dhcp palladium (space group P6_3/mmc), (0001)-oriented surface, 11.3 Å thick film by DFT-PBEsol → E_vac − E_F 5.39 eV [experimental value: Pd (Fm-3m): work function 4.99 eV (value at 0 K, vacuum thermionic emission)]
ordered In0.25Ga0.25Al0.5Sb (space group Cm) by DFT (LDA) (remark: doubtful: the gap is so narrow that the bands may be inverted) → harmonic average of the effective mass of holes over crystal directions 0.060 m_0
Ga4Al2PAs5 (space group P3m1), point defect Ti_Ga (site 4 of 4), site fraction 1/12 by DFT (LDA) → total magnetization of the cell 0.982 μ_B, highest spin moment of any atom 0.586 μ_B
Na2Pb7 (space group P-3m1) by DFT-PBEsol → DOS near E_F (about ±0.4 eV) 0.528 states/eV per atom
beta-TaNO (space group P21/c) by DFT-PBEsol → calculated E_g 1.84 eV [experimental value: band gap 2.5 eV]
NbRu2Al (space group P4/mmm), (110)-oriented surface, 4.3 Å thick film by DFT (LDA) → surface energy σ 2.54 J/m2
Co (cobalt), (0001) slab, thickness ~8 Å, Pd replacing the outermost Co atoms by DFT-PBEsol → mean nearest-neighbour distance 2.424 Å, thickness d from the bottommost to the topmost atom 6.337 Å, shortest interatomic distance between a substituted site and the remainder of the film 2.630 Å
MoSeTe (space group P6_3mc), point defect As_Se, site fraction 1/8 by PBE+D3(BJ) → calculated energy of the lowest unoccupied state relative to the highest occupied state 0.000 eV
SnSb2Te4 (space group R-3m), free-standing 2D crystal, 1 layer thick by DFT (LDA) → E_vac − E_CBM 4.36 eV
ordered AlP0.8As0.2 (space group R3m), (11-20)-oriented surface, 7.9 Å thick film by PBEsol+D3(BJ) → ionization potential 5.66 eV
KSr2AsI2 (space group P-6m2), (11-20)-oriented surface, 6.7 Å thick film by HSE06@PBE → E_vac − E_CBM 2.18 eV
ordered Hf0.25Zr0.25Ti0.5O2 (space group I-4m2), (100)-oriented surface, 3.4 Å thick film by DFT-PBE → surface energy σ 0.76 J/m2
γ-copper(I) iodide (space group F-43m) by DFT-PBEsol → a 5.974 Å, mass density 5.934 g/cm^3, mean nearest-neighbour distance 2.587 Å, minimum interatomic distance 2.587 Å [experimental value: a = 6.051 Å (marshite, sphalerite type, 299 K, X-ray diffraction), density 5.62 g/cm³ (288 to 298 K)]
Rb2CdI3Cl (space group Immm) by DFT-PBEsol → mean atomic volume 39.7 Å³/atom
W3MoSe8 (space group Pmm2), Te substituting for Se (site 2 of 4), 1 in 16 by GFN1-xTB (tight binding) → calculated maximum gap around the Fermi energy 1.019 eV, calculated energy of the lowest unoccupied state relative to the highest occupied state 1.019 eV
ordered Cd0.5Zn0.5Se (space group Pmc2_1) by DFT (LDA) → mean atomic volume 24.5 Å³/atom
rock-salt LaAs (space group Fm-3m), (001) surface, 6.1 Å film by DFT-PBEsol → surface energy σ 0.64 J/m2
α-nickel(II) sulfide (space group P6_3/mmc), (10-10)-oriented surface, 11.8 Å thick film by DFT-PBEsol → surface energy σ 0.64 J/m2
Pb5S2Se3 (space group C2/m) by DFT-PBE (remark: doubtful) → harmonic average of the effective mass of holes over crystal directions 0.139 m_0
Ag2Al5 (space group R-3m), neutral Ag interstitial, 28-atom cell, Al-rich by SCAN (remark: doubtful: it includes the strain energy of another functional's geometry) → energy of formation 2.61 eV
ReSTe (space group P6_3mc), free-standing 2D crystal, 2-layer by PBE+D3(BJ) → DOS near E_F (about ±0.2 eV) 0.801 states/eV per atom
ordered Ga0.25In0.75N (space group P-43m), point defect Mg_Ga, site fraction 1/4 by DFT-PBE → ΔE_sub 0.59 eV
ordered K0.5Li0.5AuS (space group Amm2), (010)-oriented surface, 5.9 Å thick film by DFT-PBEsol (remark: doubtful: the cells may differ in a second way, such as a distortion that only some of them made, so their differences needn't come from the stated change) → E_vac − E_CBM 2.79 eV
ordered W0.25Mo0.75S1.5Se0.5 (space group P3m1), neutral point defect V_S (site 4 of 6), 36-atom supercell by DFT (LDA) → calculated maximum gap around the Fermi energy 0.256 eV, calculated energy of the lowest unoccupied state relative to the highest occupied state 0.000 eV